compound & system & functional & remark & overall reaction energy per atom removed [eV] \\
\hline
fluorinated α-phase Al2O3(0001) with 15.3 F per square nanometre & reaction Al* + 3 F* + 2 C2H6(g) → Al vacancy + AlF(C2H5)2(g) + 2 HF(g) at a top Al atom (originally bonded to 3 O and 3 F), 1.37 nm² supercell & ωB97M-V//r2SCAN+rVV10 & r2SCAN+rVV10 missed its lab check on which materials etch & 8.55 \\
amorphous AlF3 & reaction Al* + 3 F* + 3 H2(g) → Al vacancy + AlH3(g) + 3 HF(g) at a top Al atom (originally bonded to 5 F), 1.39 nm² cell & rev-vdW-DF2//r2SCAN+rVV10 & r2SCAN+rVV10 missed its lab check on which materials etch; one site of one small amorphous model & 8.79 \\
ZrF4 (β polymorph), (100) surface & reaction Zr* + 4 F* + 3 Hacac(g) → Zr vacancy + ZrF(acac)3(g) + 3 HF(g) at a top Zr atom (originally bonded to 6 F), 1.54 nm² supercell & HSE06-D3(BJ)//r2SCAN+rVV10 & r2SCAN+rVV10 missed its lab check on which materials etch & 2.96 \\